rutile TiO2 with 1 In for Ti and 1 Sb for Ti in 16 formula units, lowest arrangement found, stress-free, space group Fmm2, the ideal rutile cell's axes a ≤ b, single domain at 0 K and fixed strain by LDA (remark: the same calculation in r2SCAN+rVV10 missed its lab check; the rutile cell can't hold a distortion that may lower it; functionals disagree on whether it's polar; the cell is polar, so this may be a frozen ferroelectric's response; undoped rutile TiO2 comes out much too soft) -> b-axis large-signal dielectric constant κ for a ±1 MV/cm field swing 203, field-induced polarization along b at 1 MV/cm 17.85 μC cm⁻², energy stored per unit volume in a 1 MV/cm field parallel to b 5.65 J/cm³
perovskite SrHfO3 with 2 Er substituting for Hf and 1 O vacancy per 8 formula units, lowest arrangement found, stress-free, space group Pm, pseudocubic axes a ≤ b ≤ c, single domain at 0 K and fixed strain by PBEsol (remark: not checked against measurements) -> secant permittivity along a between ±1 MV/cm 33.3, a-axis polarisation induced by a field of 1 MV/cm 2.86 μC cm⁻², energy stored per unit volume at 1 MV/cm in the a direction 1.43 J/cm³
Hf-substituted perovskite BaZrO3 (2 Hf on Zr sites per 8 formula units), one quasi-random cell, stress-free, space group Cmcm, pseudocubic axes a ≤ b ≤ c, single domain at 0 K and fixed strain by PBEsol (remark: not checked against measurements; its symmetry isn't settled) -> secant permittivity along a between ±1 MV/cm 52.0, a-axis polarisation induced by a field of 1 MV/cm 4.51 μC cm⁻², energy stored per unit volume at 1 MV/cm in the a direction 2.25 J/cm³
KNbO3 with the perovskite structure, (110) film at 0% biaxial strain, space group R3m, pseudocubic axes a ≤ b, single domain at 0 K and fixed strain by r2SCAN+rVV10 with PBEsol's Born charges and ε∞ (remark: this method missed its lab check; the cell is polar, so this may be a frozen ferroelectric's response; one mode may be slightly unstable) -> through-thickness large-signal dielectric constant κ for a ±1 MV/cm field swing 34.4, out-of-plane ΔP at 1 MV/cm (stiffer polarity) 2.72 μC cm⁻², stored energy density U (E = 1 MV/cm, out of plane, stiffer polarity) 1.32 J/cm³